First-principles data

| Crystal | Space group | System | Method | Remark | top zone-centre optical mode [cm⁻¹] |
|---|---|---|---|---|---|
| TiCdLiNaO4 | #82 | under biaxial strain of -3% in the (001) plane | PBEsol | without LO-TO splitting | 729 |